{"compound": "InFe₂Ti", "space_group": "P4/mmm", "method": "DFT-PBEsol", "orbital magnetic moment of the most magnetic element [μ_B]": 0.027}